DFT results

Q: What does r2SCAN give for an O atom (bonded to 1 In, 1 Ga and 1 Zn; 3.84 Å from the defect) at an O vacancy (charge 0; the missing O was bonded to 2 In and 1 Ga; nearest metals In at 1.7 Å, In at 1.8 Å, Ga at 2.2 Å, Ga at 2.9 Å and In at 3.4 Å) in reduced-density amorphous InGaZnO4 (ρ = 5.24 g cm⁻³) (remark: such values missed their lab check; a learned potential made the glass)?
A: The nuclear quadrupole coupling constant C_Q of ¹⁷O is 5.78 MHz and the η_Q is 0.26.